| crystal | space group | case | method | remark | result | experiment |
|---|---|---|---|---|---|---|
| LuRhPtAu | Pmmm | on the lattice of ScRhPtAu | PET-MAD-S 1.6 (machine-learned potential) | without LO-TO splitting | highest Γ-point phonon frequency 202 cm-1 | - |
| SnO2 | I-4 | - | evGW@r2SCAN | - | theoretical band-gap energy 5.77 eV | SnO2 (P42/mnm): band gap 3.7 eV (n-type) |
| CsCdCl3 | P63/mmc | on the lattice of FrCdCl3 | DFT-r2SCAN | - | average nearest-neighbour interatomic distance 2.866 Å; mean distance d_avg of the 12 nearest atoms from the Cs site 3.847 Å | - |
| tetragonal ordered Hf0.5Zr0.5Li | P4mm, no. 99 | - | DFT-HSE06 | - | average DOS within approximately ±0.2 eV of the Fermi level 0.436 states/eV per atom; average band velocity magnitude at E_F 3.432 10⁵ m/s; Voigt–Reuss–Hill shear modulus 23.67 GPa; Young's modulus (Voigt–Reuss–Hill average) 58.12 GPa; elastic tensor component C11 118.1 GPa; elastic tensor component C12 12.02 GPa | - |